Computed values

MgZnCd2Te4 (Cm), -3% biaxial strain in the (010) plane / PET-MAD-S 1.6 (machine-learned potential) / energy difference ΔE with respect to the unstrained lattice: 12.39 meV per atom / average in-plane normal stress (+ tensile, − compressive): -2.027 GPa
Zn4SSe2Te (I-42m, #121), -3% uniaxial strain along [001] / PET-OMAD-S (machine-learned potential) / energy difference ΔE with respect to the unstrained lattice: 2.718 meV per atom / uniaxial stress (tension positive): -1.230 GPa
wolframite-type indium vanadate, -1.5% biaxial strain in the (100) plane / PET-OMat-S (machine-learned potential) / energy difference ΔE with respect to the unstrained lattice: 3.794 meV per atom / average in-plane normal stress (+ tensile, − compressive): -3.578 GPa
YNbN2 (P63/mmc), +4.5% biaxial strain in the (0001) plane / optB86b-vdW / energy difference ΔE with respect to the unstrained lattice: 71.51 meV per atom / average in-plane normal stress (+ tensile, − compressive): 19.95 GPa
ZrSn2S2Se4 (P3m1, #156), +2.4% uniaxial strain along [0001] / rVV10 / energy difference ΔE with respect to the unstrained lattice: 1.357 meV per atom / uniaxial stress (tension positive): 0.675 GPa
Ag2BiAsO6 (C2, #5), +2.4% uniaxial strain along [100], other dimensions held / r2SCAN+SOC / energy difference ΔE with respect to the unstrained lattice: 5.206 meV per atom / uniaxial stress (tension positive): 4.938 GPa
Al3As2Sb (I-4m2, #119), +2.25% biaxial strain in the (110) plane / PET-OMat-S+D3(BJ) (machine-learned potential) / energy difference ΔE with respect to the unstrained lattice: 7.013 meV per atom / average in-plane normal stress (+ tensile, − compressive): 2.015 GPa
CsAcSe2 (P6_3/mmc, #194), +0.8% biaxial strain in the (11-20) plane / PBEsol / energy difference ΔE with respect to the unstrained lattice: 0.850 meV per atom / average in-plane normal stress (+ tensile, − compressive): 0.455 GPa
CsRb2MgBr5 (Immm, #71), -0.75% biaxial strain in the (100) plane / PET-MAD-S 1.6+D3(BJ) (machine-learned potential) / energy difference ΔE with respect to the unstrained lattice: 0.556 meV per atom / average in-plane normal stress (+ tensile, − compressive): -0.326 GPa
TiPt2S2Se4 (P3m1), -1.5% biaxial strain in the (0001) plane / r2SCAN+D3(BJ) / energy difference ΔE with respect to the unstrained lattice: 4.906 meV per atom / average in-plane normal stress (+ tensile, − compressive): -2.546 GPa / N(E) within ~0.2 eV of EF: 0.178 states/eV per atom
IrIn6 (P4/mmm, #123), +1.5% biaxial strain in the (110) plane / HISS / energy difference ΔE with respect to the unstrained lattice: 3.025 meV per atom / average in-plane normal stress (+ tensile, − compressive): 1.119 GPa
YWN3 (R3c, #161), -2% uniaxial strain along [11-20] / PET-OMat-S+D3(BJ) (machine-learned potential) / energy difference ΔE with respect to the unstrained lattice: 3.023 meV per atom / uniaxial stress (tension positive): -4.199 GPa
Zn6S3Se2Te (P3m1), +1.5% biaxial strain in the (0001) plane, other dimensions held / PBEsol / energy difference ΔE with respect to the unstrained lattice: 4.594 meV per atom / average in-plane normal stress (+ tensile, − compressive): 2.195 GPa
CdZn2STe2 (I-4m2, #119), +1.5% uniaxial strain along [001] / Stillinger-Weber (force field) / energy difference ΔE with respect to the unstrained lattice: 0.895 meV per atom / uniaxial stress (tension positive): 0.720 GPa
NaBrF2 (P6_3/mmc, #194), -1% uniaxial strain along [0001] / PBEsol / energy difference ΔE with respect to the unstrained lattice: 0.305 meV per atom / uniaxial stress (tension positive): -0.527 GPa
In3GaP3As (Pm, #6), -1.5% biaxial strain in the (001) plane / r2SCAN / energy difference ΔE with respect to the unstrained lattice: 4.914 meV per atom / average in-plane normal stress (+ tensile, − compressive): -2.128 GPa